{"formula": "P diffusion along the coincidence interface of Cu(111) with bcc Ta(110)", "case": "matched at 14:10 surface cells, rotated by 10.2°, Ta strained by 3.1% and -2.7%", "xc": "GGA-PBEsol", "remark": "the same calculation in r2SCAN missed its lab check; an idealized interface", "activation energy for migration of the P–vacancy pair on Cu sites along [1̄01] [eV]": 1.11, "activation energy for migration of the P–vacancy pair on Cu sites along [12̄1] [eV]": 1.11, "energy barrier for P interstitial or interstitialcy migration along [1̄01] [eV]": 1.77, "energy barrier for P interstitial or interstitialcy migration along [12̄1] [eV]": 1.77}
{"formula": "P diffusion along the coincidence interface of Cu(111) with Ta-terminated WC-type TaN(0001)", "case": "matched at 4:3 surface cells, rotated by 30°, TaN strained by -0.6% and -0.6%", "xc": "GGA-PBEsol", "remark": "the same calculation in r2SCAN missed its lab check; an idealized interface", "activation energy for migration of the P–vacancy pair on Cu sites along [1̄01] [eV]": 0.83, "activation energy for migration of the P–vacancy pair on Cu sites along [12̄1] [eV]": 0.83}